Relaxed structures from a DFT study of these cases:
- an O vacancy with added N near the interface of amorphous ZrO2 on amorphous SiO2
- an O vacancy near the interface of amorphous ZrO2 on amorphous SiO2

They can include metastable forms and reference structures, such as a clean host or a free molecule. Learned potentials proposed many of the starting structures, and made any amorphous part.

A periodic cell (NO149Si35Zr40, charge -3), relaxed in r2SCAN:
225
Lattice="11 0 0 0 11 0 0 0 24.5741" pbc="T T T"
O 7.01 3.668 0.001
Si 7.989 2.365 0.146
Zr 8.016 7.354 0.151
Zr 3.256 10.77 0.27
O 1.181 3.295 0.547
O 0.717 8.689 0.475
O 7.041 1.24 0.879
Zr 4.277 7.584 0.948
O 9.289 2.786 1.034
Zr 10.535 4.667 1.171
O 6.204 8.02 1.206
O 1.531 0.311 1.279
Zr 10.76 10.31 1.309
O 8.64 5.812 1.439
O 9 8.717 1.427
Zr 7.274 10.111 1.522
O 3.939 0.903 1.878
O 3.458 9.314 1.876
O 9.057 0.171 2.042
Zr 2.245 2.195 2.109
O 0.506 6.017 2.22
O 4.201 3.364 2.47
O 3.385 6.693 2.512
Zr 5.671 1.964 2.725
O 5.825 10.829 2.941
O 0.237 1.751 3.007
O 7.381 3.036 2.954
O 0.18 9.205 3.029
Zr 9.265 1.982 3.169
O 9.787 4.166 3.242
Zr 7.852 5.033 3.236
O 7.515 9.169 3.347
O 1.802 3.745 3.412
Zr 1.577 7.58 3.354
O 5.907 5.491 3.582
Zr 9.359 8.382 3.573
Zr 3.662 10.485 3.574
Zr 3.935 5.028 3.701
O 2.551 1.106 3.967
Zr 0.448 5.129 4.308
O 8.199 0.645 4.413
O 8.296 6.694 4.398
O 10.856 7.207 4.58
O 2.758 8.863 4.563
O 5.419 1.748 4.683
O 2.314 6.1 4.803
Zr 6.686 10.184 4.916
Zr 1.09 2.154 5.032
O 9.916 2.395 5.294
O 4.691 10.276 5.284
O 3.917 3.912 5.395
O 7.562 4.432 5.491
O 6.178 8.264 5.521
O 9.2 9.143 5.478
O 0.279 0.262 5.664
O 4.598 6.327 5.763
Zr 6.62 6.301 5.807
O 1.326 3.909 5.943
O 10.16 5.317 6.144
Zr 9.213 0.445 6.171
Zr 4.151 8.421 6.203
Zr 4.497 2.239 6.425
Zr 9.844 7.315 6.454
O 2.462 1.645 6.701
Zr 8.99 3.734 6.686
Zr 2.778 5.229 6.66
O 7.294 10.747 6.792
O 0.556 8.158 7.195
Zr 0.937 10.207 7.19
O 8.435 1.892 7.348
O 8.036 6.767 7.253
O 2.852 9.764 7.394
O 3.249 7.071 7.639
O 4.896 0.625 7.663
O 5.984 2.927 7.715
O 9.92 10.421 7.845
O 5.106 8.85 7.975
O 3.495 3.708 8.054
O 1.295 5.546 8.099
O 0.072 3.043 8.217
Zr 6.795 1.025 8.372
O 5.872 5.774 8.386
Zr 1.917 2.305 8.588
O 8.834 4.317 8.679
O 1.086 0.433 8.794
Zr 1.66 7.47 8.887
O 9.968 6.662 9.11
Zr 3.987 10.413 9.071
Zr 10.888 4.685 9.346
Zr 5.156 4.057 9.389
Zr 7.906 6.126 9.391
Zr 4.894 7.426 9.37
O 3.407 1.372 9.697
O 6.9 7.815 9.748
O 8.463 1.106 9.818
O 3.166 8.583 9.772
O 0.447 8.992 9.761
O 6.056 10.525 9.758
Zr 10.23 10.804 9.832
O 3.778 5.851 10.105
O 6.018 2.237 10.22
O 6.913 4.619 10.443
O 1.467 3.607 10.476
O 1.079 6.25 10.551
Zr 8.053 2.918 10.734
O 9.118 9.361 10.819
Zr 10.402 7.643 10.997
O 9.906 3.744 11.06
Zr 7.09 9.397 11.081
O 10.947 0.96 11.246
O 4.056 3.71 11.236
O 5.107 8.349 11.42
N 8.734 6.566 11.519
O 3.912 10.637 11.493
Zr 4.282 1.722 11.571
Zr 2.631 5.145 11.596
Zr 0.326 2.671 12.057
Si 4.188 9.308 12.355
O 7.317 10.849 12.406
O 2.432 1.936 12.553
O 7.979 2.386 12.623
O 0.484 7.476 12.662
O 7.201 8.119 13.035
O 5.514 1.625 13.133
Si 8.3 6.864 13.095
O 2.869 8.716 13.102
Si 7.065 1.193 13.245
O 3.504 5.956 13.247
O 1.007 4.379 13.278
O 5.176 9.654 13.642
Si 1.877 1.449 14.012
O 0.347 1.909 13.963
O 7.673 5.674 14.03
O 9.401 7.568 14.112
Si 0.015 7.457 14.182
O 2.012 10.879 14.2
Si 6.222 8.601 14.267
Si 2.202 9.326 14.452
Si 4.356 6.033 14.595
O 9.669 4.169 14.67
Si 0.269 4.567 14.73
O 5.453 7.248 14.683
O 7.503 0.919 14.789
O 5.038 4.566 14.816
O 0.779 8.702 14.885
O 0.407 6.152 15.043
O 2.812 2.16 15.113
Si 8.326 4.853 15.266
O 7.163 9.328 15.38
O 3.214 9.151 15.704
O 7.226 3.833 15.923
Si 7.749 10.781 15.879
O 3.545 6.279 16.007
Si 5.614 3.846 16.148
O 0.769 3.867 16.114
O 5.022 2.357 16.431
O 9.306 10.827 16.374
O 8.765 5.834 16.5
Si 3.469 1.922 16.556
O 0.399 1.355 17.02
O 3.219 0.418 17.051
Si 3.392 9.831 17.143
O 6.948 0.139 17.234
Si 0.992 2.858 17.345
O 5.043 4.679 17.442
Si 4.294 6.129 17.438
Si 10.086 0.576 17.588
O 2.594 2.807 17.603
O 5.537 7.135 17.683
O 4.875 9.629 17.679
Si 8.943 5.756 18.099
O 2.427 9.081 18.199
Si 6.2 10.232 18.314
O 9.214 1.711 18.375
O 8.859 4.231 18.589
O 3.218 6.502 18.592
O 10.283 6.505 18.604
O 0.28 3.306 18.738
O 10.439 10.498 18.747
O 7.047 8.935 18.791
O 7.759 6.455 18.893
Si 6.509 7.415 18.939
Si 9.735 3.031 19.171
Si 2.636 7.876 19.267
O 5.922 0.152 19.6
O 1.232 7.543 19.912
Si 10.682 7.182 20.024
Si 9.895 10.166 20.246
O 5.824 7.095 20.36
O 3.619 8.414 20.45
O 9.881 8.556 20.357
O 8.401 10.728 20.496
Si 6.98 0.437 20.786
O 9.572 2.906 20.783
O 7.153 2.028 20.907
O 10.438 6.142 21.241
O 10.862 10.897 21.32
Si 4.654 7.559 21.373
Si 8.268 2.835 21.761
O 3.832 6.29 21.933
O 7.685 4.297 22.104
O 6.325 10.89 22.136
O 5.362 8.476 22.509
O 0.975 7.518 22.74
Si 0.37 0.318 22.804
O 0.932 1.858 22.783
O 5.13 4.229 22.846
Si 10.612 6.571 22.816
O 2.525 4.096 22.938
Si 3.795 5.127 23.09
O 1.663 10.266 23.102
O 8.498 2.056 23.174
Si 6.105 9.738 23.224
Si 6.63 4.622 23.312
O 9.363 7.454 23.282
Si 1.911 2.796 23.715
O 6.738 6.153 23.72
Si 1.547 8.667 23.697
O 10.737 5.333 23.839
O 10.35 0.011 23.98
O 3.127 8.591 24.046
O 7.478 9.371 23.989
O 3.064 1.804 24.268
O 5.21 10.33 24.432
O 3.854 5.881 24.503

A periodic cell (NO149Si35Zr40, charge +2, net moment 1 μB), relaxed in r2SCAN:
225
Lattice="11 0 0 0 11 0 0 0 24.5741" pbc="T T T"
Zr 8.09 7.374 0.04
O 5.251 10.146 0.001
Si 8.014 2.353 0.215
O 7.055 3.694 0.167
Zr 3.274 10.742 0.228
O 0.755 8.643 0.427
O 1.249 3.26 0.541
O 7.049 1.221 0.94
Zr 4.374 7.588 0.899
O 9.347 2.792 1.07
Zr 10.686 4.662 1.122
Zr 10.789 10.268 1.23
O 1.582 0.253 1.291
O 8.802 5.763 1.258
O 6.3 7.989 1.275
O 9.053 8.683 1.41
Zr 7.287 10.049 1.505
O 3.972 0.824 1.873
O 9.107 0.141 2.01
O 3.323 9.185 1.964
Zr 2.268 2.13 2.077
O 0.622 5.969 2.339
O 4.203 3.293 2.441
O 3.468 6.659 2.482
Zr 5.704 1.908 2.667
Zr 7.86 4.941 2.876
O 5.839 10.762 2.936
O 0.306 1.668 3.028
O 7.432 2.955 2.965
O 0.257 9.11 2.968
Zr 9.335 1.914 3.122
O 9.822 4.186 3.204
Zr 1.747 7.684 3.246
O 1.784 3.67 3.422
O 7.628 9.201 3.37
O 5.925 5.404 3.464
Zr 9.408 8.287 3.476
Zr 3.712 10.445 3.547
Zr 3.879 4.96 3.617
O 2.65 1.087 3.995
O 8.285 6.59 4.038
O 8.277 0.614 4.42
Zr 0.36 5.075 4.376
O 10.939 7.157 4.577
O 2.752 8.793 4.605
O 5.505 1.673 4.659
O 2.217 6.026 4.653
Zr 6.714 10.196 4.888
Zr 1.189 2.076 5.035
O 10.033 2.407 5.231
O 4.703 10.24 5.277
O 3.918 3.877 5.377
O 7.514 4.389 5.44
Zr 6.593 6.264 5.369
O 6.202 8.255 5.448
O 9.32 9.036 5.439
O 4.557 6.307 5.607
O 0.358 0.215 5.659
O 1.282 3.943 5.891
Zr 9.298 0.39 6.141
O 10.151 5.329 6.107
Zr 4.235 8.396 6.228
Zr 4.534 2.17 6.331
Zr 9.923 7.351 6.448
Zr 8.96 3.682 6.53
Zr 2.825 5.208 6.637
O 2.488 1.642 6.701
O 7.393 10.656 6.777
O 7.968 6.717 6.981
Zr 1.032 10.139 7.18
O 8.474 1.85 7.259
O 0.592 8.112 7.327
O 2.958 9.762 7.373
O 4.976 0.572 7.607
O 3.234 7.046 7.568
O 6.004 2.868 7.654
O 10.008 10.381 7.841
O 3.469 3.735 8.025
O 5.192 8.726 8.038
O 1.297 5.527 8.142
O 0.09 2.96 8.217
Zr 6.873 0.966 8.298
O 5.668 5.751 8.406
O 8.844 4.282 8.511
Zr 1.934 2.28 8.614
O 1.192 0.348 8.81
Zr 7.679 5.99 8.882
Zr 1.825 7.371 9.019
Zr 4.041 10.451 9.043
O 9.735 6.63 9.111
Zr 5.171 3.88 9.307
Zr 10.843 4.623 9.278
Zr 4.928 7.423 9.502
O 3.516 1.451 9.65
O 6.137 10.458 9.702
O 8.519 1.086 9.757
O 3.24 8.664 9.777
Zr 10.258 10.848 9.809
O 0.5 8.915 9.876
O 7.058 7.54 10.017
O 3.423 6.125 10.127
O 6.062 2.178 10.192
O 6.953 4.578 10.275
O 1.412 3.616 10.459
Zr 8.035 2.881 10.707
O 0.863 6.278 10.678
Zr 10.272 7.662 10.713
O 9.097 9.351 10.766
O 9.832 3.861 11.021
O 4.075 3.791 11.115
Zr 7.072 9.428 11.097
O 10.968 1.05 11.161
O 3.937 10.684 11.42
O 5.172 8.386 11.469
Zr 4.226 1.779 11.601
Zr 2.567 5.115 11.624
Zr 0.232 2.742 12.067
Si 4.172 9.364 12.312
O 7.322 10.854 12.403
O 2.399 2.062 12.534
O 8.013 2.369 12.596
N 9.413 6.908 12.639
O 10.651 7.423 12.942
O 2.846 8.731 13.024
O 5.524 1.676 13.066
Si 7.064 1.21 13.244
O 3.449 5.919 13.239
O 0.95 4.447 13.254
O 7.268 8.211 13.338
O 5.111 9.771 13.608
O 0.304 1.92 13.917
Si 1.854 1.514 13.995
Si 8.313 7.184 14.012
O 2.059 10.935 14.068
Si 6.047 8.73 14.394
Si 2.306 9.41 14.411
O 9.604 4.18 14.49
O 7.659 5.858 14.575
Si 4.282 6.035 14.613
O 5.287 7.341 14.646
Si 0.206 4.545 14.719
Si 10.9 7.559 14.683
O 7.421 0.956 14.795
O 5.064 4.621 14.831
O 0.883 8.765 14.837
O 2.748 2.236 15.102
O 0.397 6.135 15.109
O 9.36 7.869 15.051
Si 8.374 4.662 15.456
O 6.926 9.458 15.542
O 3.291 9.237 15.664
O 7.175 3.717 15.991
O 3.419 6.252 15.984
Si 7.625 10.903 15.985
O 0.655 3.815 16.07
Si 5.553 3.871 16.195
O 9.19 10.918 16.428
O 4.895 2.412 16.477
Si 3.34 1.978 16.584
O 9.156 5.287 16.707
O 3.007 0.462 16.996
O 0.274 1.398 17.114
Si 3.344 9.905 17.148
O 6.878 0.342 17.338
Si 0.861 2.905 17.392
O 5.028 4.783 17.445
Si 4.143 6.155 17.445
O 2.467 2.872 17.618
Si 9.944 0.65 17.681
O 5.225 7.334 17.695
O 4.808 9.874 17.725
O 2.416 9.03 18.125
Si 8.901 5.694 18.246
O 7.561 6.53 18.312
Si 6.146 10.377 18.393
O 9.105 1.828 18.453
O 3.023 6.42 18.584
O 0.127 3.458 18.729
O 10.146 6.596 18.702
O 6.975 9.024 18.73
Si 6.41 7.507 18.786
O 10.244 10.53 18.808
O 8.692 4.361 19.117
Si 2.59 7.859 19.244
Si 9.655 3.09 19.329
O 5.879 0.203 19.736
O 1.168 7.695 19.919
Si 10.649 7.251 20.084
O 5.937 7.098 20.282
Si 9.8 10.181 20.331
O 3.658 8.333 20.383
O 9.799 8.574 20.485
O 8.325 10.734 20.691
Si 6.919 0.492 20.928
O 9.634 2.798 20.932
O 7.135 2.08 21.027
O 10.512 6.126 21.25
Si 4.739 7.52 21.291
O 10.866 10.901 21.323
Si 8.305 2.814 21.866
O 3.973 6.232 21.896
O 7.798 4.293 22.273
O 6.218 10.981 22.287
O 5.404 8.462 22.457
O 1.115 7.475 22.707
Si 0.416 0.325 22.77
O 0.997 1.854 22.771
Si 10.753 6.543 22.798
O 5.201 4.175 22.948
O 2.606 4.084 22.951
Si 3.88 5.113 23.08
O 1.706 10.263 23.095
Si 6.1 9.706 23.238
O 8.487 2.004 23.273
O 9.508 7.422 23.291
Si 6.682 4.604 23.416
Si 1.985 2.777 23.685
Si 1.613 8.652 23.658
O 6.74 6.151 23.798
O 10.912 5.326 23.854
O 10.412 0.026 23.974
O 3.187 8.621 24.05
O 7.513 9.349 23.958
O 3.107 1.759 24.282
O 3.899 5.915 24.482

A periodic cell (NO149Si35Zr40, charge +1, net moment 2 μB), relaxed in r2SCAN:
225
Lattice="11 0 0 0 11 0 0 0 24.5741" pbc="T T T"
O 7.052 3.714 0.101
Zr 8.073 7.375 0.08
Si 8.01 2.39 0.201
Zr 3.297 10.786 0.218
O 1.251 3.292 0.539
O 0.775 8.711 0.473
O 7.047 1.267 0.939
Zr 4.358 7.608 0.892
O 9.332 2.821 1.077
Zr 10.656 4.662 1.15
O 6.279 8 1.237
O 1.609 0.305 1.263
Zr 10.8 10.359 1.273
O 8.759 5.855 1.435
O 9.054 8.742 1.38
Zr 7.271 10.09 1.477
O 3.986 0.879 1.873
O 3.346 9.237 1.944
O 9.064 0.159 2.009
Zr 2.264 2.158 2.082
O 0.655 5.948 2.308
O 4.2 3.36 2.494
O 3.474 6.691 2.484
Zr 5.695 1.956 2.71
O 5.838 10.789 2.943
O 0.248 1.597 2.983
O 7.413 3.029 2.987
O 0.237 9.16 2.969
Zr 9.293 1.928 3.126
Zr 7.895 5.011 3.115
O 9.841 4.179 3.234
Zr 1.713 7.708 3.23
O 7.557 9.142 3.308
O 1.686 3.613 3.432
Zr 9.372 8.303 3.41
Zr 3.728 10.47 3.536
O 5.962 5.471 3.628
Zr 3.949 5.042 3.679
O 2.605 1.069 3.971
O 8.347 6.652 4.295
O 8.207 0.622 4.393
Zr 0.386 5.074 4.371
O 10.948 7.179 4.476
O 2.219 6.032 4.649
O 2.745 8.801 4.576
O 5.42 1.699 4.668
Zr 6.713 10.127 4.876
Zr 1.154 2.049 5.022
O 10.009 2.374 5.228
O 9.256 9.118 5.334
O 4.707 10.21 5.274
O 3.879 3.865 5.378
O 7.626 4.41 5.489
O 6.186 8.194 5.494
O 0.302 0.195 5.64
O 4.511 6.288 5.628
Zr 6.567 6.215 5.657
O 1.262 3.921 5.881
Zr 9.231 0.388 6.118
O 10.184 5.36 6.093
Zr 4.189 8.384 6.216
Zr 9.858 7.378 6.297
Zr 4.478 2.168 6.382
Zr 9.07 3.665 6.615
Zr 2.792 5.17 6.648
O 2.423 1.601 6.696
O 7.327 10.671 6.755
O 8.058 6.793 7.098
O 0.507 8.107 7.226
Zr 0.936 10.165 7.193
O 8.424 1.855 7.253
O 2.843 9.672 7.453
O 4.904 0.543 7.631
O 3.241 7.01 7.564
O 5.938 2.872 7.662
O 9.904 10.336 7.802
O 3.437 3.686 8.014
O 5.147 8.738 8.006
O 0.057 3.046 8.147
O 1.273 5.544 8.113
O 5.823 5.755 8.206
Zr 6.801 0.981 8.306
Zr 1.87 2.262 8.618
O 8.834 4.258 8.575
O 1 0.418 8.769
Zr 1.739 7.436 8.86
Zr 7.784 6.024 8.991
Zr 4.03 10.358 9.075
Zr 5.125 3.987 9.341
Zr 10.854 4.65 9.344
O 9.784 6.539 9.396
Zr 4.938 7.359 9.45
O 3.4 1.323 9.641
O 8.454 1.095 9.745
O 6.105 10.446 9.727
O 3.229 8.501 9.796
O 0.49 8.962 9.771
Zr 10.15 10.807 9.793
O 3.78 5.796 10.044
O 6.991 7.563 9.989
O 6.008 2.207 10.158
O 6.901 4.631 10.31
O 1.404 3.577 10.431
O 1.103 6.318 10.617
Zr 7.997 2.904 10.689
O 9.083 9.262 10.774
O 9.834 3.796 11.037
Zr 10.48 7.714 10.951
Zr 7.058 9.382 11.127
O 10.888 0.974 11.162
O 4.033 3.659 11.16
O 3.877 10.577 11.402
O 5.146 8.318 11.458
Zr 4.2 1.679 11.564
Zr 2.618 5.08 11.591
Zr 0.236 2.659 12.058
N 9.003 6.564 12.306
Si 4.163 9.288 12.328
O 7.382 10.86 12.365
O 2.367 1.932 12.509
O 7.942 2.399 12.574
O 0.109 7.775 12.825
O 5.493 1.587 13.038
O 2.89 8.674 13.128
Si 7.051 1.191 13.213
O 0.974 4.379 13.185
O 3.478 5.895 13.195
O 7.271 8.204 13.271
O 5.169 9.757 13.553
Si 8.331 7.11 13.849
O 0.289 1.866 13.911
Si 1.835 1.437 13.992
O 2.016 10.864 14.12
O 9.593 4.2 14.443
Si 0.017 7.601 14.427
Si 6.084 8.71 14.357
Si 2.331 9.357 14.51
Si 0.207 4.572 14.635
O 7.645 5.893 14.616
Si 4.3 6.032 14.574
O 5.302 7.333 14.599
O 7.428 0.942 14.763
O 5.076 4.617 14.804
O 9.435 7.842 14.76
O 0.401 6.146 14.946
O 2.747 2.186 15.071
O 0.989 8.682 15.085
Si 8.388 4.687 15.441
O 6.949 9.434 15.516
O 3.418 9.297 15.702
O 3.441 6.265 15.945
O 7.192 3.728 15.981
O 0.65 3.836 15.996
Si 7.613 10.892 15.956
Si 5.571 3.884 16.173
O 9.162 10.916 16.449
O 4.891 2.438 16.458
Si 3.338 1.993 16.562
O 9.184 5.28 16.702
O 3.031 0.493 17.046
O 0.257 1.426 17.069
Si 3.352 9.931 17.194
O 6.803 0.338 17.273
Si 0.845 2.939 17.321
O 5.051 4.809 17.419
Si 4.174 6.187 17.401
O 2.45 2.911 17.562
O 5.269 7.359 17.633
Si 9.948 0.664 17.666
O 4.755 9.869 17.906
O 2.366 9.048 18.114
Si 8.916 5.698 18.233
O 7.587 6.552 18.307
Si 6.154 10.398 18.398
O 9.102 1.831 18.451
O 3.066 6.457 18.549
O 0.114 3.488 18.667
O 10.161 6.582 18.722
Si 6.432 7.537 18.748
O 7.012 9.053 18.699
O 10.29 10.565 18.805
O 8.681 4.366 19.106
Si 2.591 7.876 19.222
Si 9.66 3.105 19.302
O 5.95 0.252 19.732
O 1.198 7.644 19.936
Si 10.665 7.247 20.094
O 5.929 7.141 20.241
Si 9.848 10.203 20.325
O 3.651 8.372 20.361
O 9.848 8.597 20.472
O 8.374 10.748 20.696
Si 6.978 0.519 20.929
O 9.678 2.825 20.91
O 7.188 2.105 21.025
O 10.499 6.152 21.284
Si 4.737 7.561 21.259
O 10.899 10.924 21.33
Si 8.355 2.848 21.855
O 3.97 6.276 21.872
O 7.828 4.326 22.231
O 6.263 0.01 22.28
O 5.404 8.504 22.424
Si 0.428 0.356 22.783
O 1.006 1.887 22.775
Si 10.716 6.582 22.831
O 1.089 7.5 22.762
O 2.607 4.123 22.941
O 5.211 4.217 22.882
Si 3.889 5.149 23.049
O 1.716 10.294 23.106
Si 6.114 9.729 23.22
O 8.533 2.044 23.267
O 9.481 7.474 23.312
Si 6.696 4.629 23.361
Si 1.995 2.815 23.685
Si 1.607 8.691 23.689
O 6.767 6.173 23.752
O 10.829 5.356 23.888
O 10.425 0.061 23.988
O 3.19 8.649 24.044
O 7.512 9.356 23.955
O 3.13 1.803 24.264
O 3.92 5.936 24.458
O 5.267 10.193 24.551

A periodic cell (NO149Si35Zr40, charge +3), relaxed in r2SCAN:
225
Lattice="11 0 0 0 11 0 0 0 24.5741" pbc="T T T"
Si 7.987 2.376 0.232
O 7.051 3.747 0.223
Zr 3.278 10.723 0.23
O 0.754 8.635 0.406
O 1.25 3.26 0.548
Zr 4.387 7.589 0.882
O 7.031 1.248 0.969
O 9.313 2.83 1.09
Zr 10.702 4.666 1.086
O 8.849 5.8 1.171
Zr 10.764 10.244 1.211
O 1.573 0.222 1.31
O 6.308 8.015 1.272
O 9.048 8.7 1.4
Zr 7.264 10.053 1.514
O 3.962 0.825 1.891
O 3.338 9.188 1.948
O 9.1 0.16 2.015
Zr 2.245 2.084 2.065
O 0.621 5.94 2.346
O 4.121 3.307 2.522
O 3.482 6.666 2.476
Zr 5.659 1.917 2.707
Zr 7.862 4.944 2.712
O 0.278 1.643 2.965
O 7.396 2.976 3.001
O 0.244 9.08 2.954
O 5.828 10.768 2.951
Zr 9.268 1.923 3.134
O 9.765 4.202 3.191
Zr 1.738 7.655 3.243
O 5.967 5.407 3.441
O 7.625 9.193 3.371
O 1.545 3.522 3.492
Zr 9.402 8.268 3.477
Zr 3.696 10.425 3.553
Zr 3.973 5.036 3.663
O 2.598 1.049 3.99
O 8.289 6.529 3.973
O 8.242 0.614 4.425
Zr 0.293 5.069 4.385
O 2.207 5.973 4.613
O 10.934 7.151 4.592
O 2.754 8.758 4.594
O 5.459 1.679 4.681
Zr 6.697 10.174 4.896
Zr 1.17 2.038 5.065
O 10.022 2.395 5.206
Zr 6.65 6.25 5.349
O 4.69 10.219 5.278
O 3.842 3.838 5.361
O 9.306 9.018 5.433
O 6.196 8.24 5.46
O 0.335 0.177 5.638
O 4.577 6.259 5.556
O 7.42 4.378 5.664
O 1.256 3.953 5.896
Zr 9.282 0.346 6.14
O 10.123 5.323 6.119
Zr 4.242 8.377 6.235
Zr 4.508 2.176 6.375
Zr 9.939 7.362 6.481
Zr 8.961 3.646 6.577
Zr 2.828 5.199 6.647
O 2.454 1.62 6.719
O 7.383 10.632 6.781
O 7.983 6.771 6.973
Zr 1.047 10.154 7.187
O 8.479 1.812 7.265
O 0.615 8.128 7.334
O 2.966 9.752 7.375
O 3.232 7.033 7.545
O 4.97 0.547 7.603
O 5.989 2.837 7.69
O 10.011 10.361 7.841
O 3.466 3.714 8.012
O 5.192 8.703 8.046
O 1.298 5.525 8.123
O 0.095 2.982 8.157
Zr 6.865 0.945 8.312
O 5.659 5.745 8.402
O 8.84 4.269 8.538
Zr 1.921 2.27 8.658
O 1.177 0.348 8.825
Zr 7.666 5.986 8.855
Zr 1.824 7.364 9.026
O 9.743 6.629 9.059
Zr 4.052 10.434 9.054
Zr 5.169 3.872 9.328
Zr 10.842 4.623 9.278
Zr 4.93 7.406 9.518
O 3.524 1.439 9.648
O 6.139 10.442 9.707
O 8.518 1.085 9.754
O 3.24 8.647 9.775
Zr 10.245 10.838 9.816
O 0.495 8.897 9.895
O 7.072 7.516 10.021
O 3.414 6.109 10.119
O 6.06 2.17 10.214
O 6.943 4.577 10.268
O 1.403 3.595 10.438
Zr 8.034 2.885 10.705
O 0.845 6.255 10.66
Zr 10.239 7.64 10.691
O 9.085 9.339 10.755
O 9.836 3.864 11.017
O 4.062 3.778 11.121
Zr 7.07 9.415 11.122
O 10.959 1.053 11.152
O 3.941 10.67 11.417
O 5.171 8.37 11.47
Zr 4.229 1.764 11.615
Zr 2.564 5.104 11.636
Zr 0.222 2.734 12.08
Si 4.178 9.355 12.319
O 7.341 10.869 12.384
O 2.391 2.055 12.528
O 8.024 2.38 12.594
N 9.466 6.942 12.64
O 10.702 7.419 12.957
O 2.859 8.727 13.041
O 5.534 1.672 13.069
Si 7.079 1.216 13.242
O 0.966 4.442 13.249
O 3.456 5.924 13.225
O 7.289 8.222 13.328
O 5.139 9.774 13.592
O 0.304 1.914 13.921
Si 1.857 1.513 13.999
Si 8.346 7.198 13.996
O 2.07 10.935 14.069
Si 6.065 8.733 14.393
Si 2.327 9.415 14.428
O 9.62 4.19 14.475
O 7.682 5.87 14.546
Si 4.293 6.042 14.601
O 5.303 7.344 14.625
Si 0.22 4.544 14.719
Si 10.927 7.565 14.711
O 7.443 0.952 14.786
O 5.07 4.627 14.813
O 0.91 8.769 14.871
O 2.752 2.247 15.095
O 0.427 6.134 15.107
O 9.383 7.875 15.051
Si 8.384 4.674 15.438
O 6.943 9.459 15.54
O 3.33 9.253 15.667
O 7.184 3.728 15.967
O 3.432 6.269 15.969
Si 7.638 10.909 15.985
O 0.654 3.813 16.072
Si 5.563 3.883 16.181
O 9.198 10.928 16.439
O 4.904 2.427 16.465
Si 3.349 1.993 16.578
O 9.16 5.299 16.692
O 3.019 0.476 16.988
O 0.283 1.405 17.126
Si 3.357 9.921 17.154
O 6.874 0.354 17.324
Si 0.87 2.911 17.401
O 5.043 4.802 17.428
Si 4.156 6.173 17.433
O 2.477 2.885 17.614
Si 9.951 0.659 17.693
O 5.237 7.354 17.682
O 4.807 9.888 17.763
O 2.416 9.043 18.115
Si 8.905 5.705 18.233
O 7.564 6.538 18.309
Si 6.159 10.396 18.395
O 9.117 1.834 18.477
O 3.036 6.436 18.572
O 0.14 3.467 18.74
O 10.149 6.614 18.679
O 6.992 9.042 18.726
Si 6.421 7.526 18.776
O 10.247 10.532 18.814
O 8.705 4.375 19.112
Si 2.594 7.872 19.233
Si 9.666 3.105 19.34
O 5.905 0.233 19.733
O 1.17 7.708 19.904
Si 10.652 7.262 20.062
O 5.943 7.121 20.275
Si 9.804 10.186 20.336
O 3.653 8.341 20.385
O 9.799 8.577 20.487
O 8.338 10.754 20.716
Si 6.933 0.523 20.929
O 7.144 2.112 21.036
O 9.639 2.83 20.951
O 10.529 6.125 21.223
Si 4.744 7.535 21.282
O 10.88 10.898 21.325
Si 8.307 2.845 21.879
O 3.995 6.24 21.901
O 6.213 0.017 22.283
O 7.812 4.323 22.312
O 5.409 8.482 22.453
O 1.14 7.477 22.683
Si 0.428 0.332 22.766
O 1.011 1.86 22.773
Si 10.783 6.54 22.765
O 2.623 4.08 22.955
O 5.215 4.181 22.968
Si 3.89 5.119 23.078
O 1.719 10.271 23.104
Si 6.099 9.736 23.222
O 8.46 2.032 23.294
O 9.539 7.423 23.264
Si 6.684 4.636 23.44
Si 1.621 8.652 23.642
Si 1.994 2.781 23.689
O 10.953 5.327 23.827
O 6.725 6.184 23.821
O 7.516 9.387 23.946
O 10.422 0.04 23.974
O 3.194 8.623 24.044
O 3.093 1.758 24.325
O 3.896 5.915 24.485
Zr 8.108 7.426 24.557
O 5.254 10.167 24.571
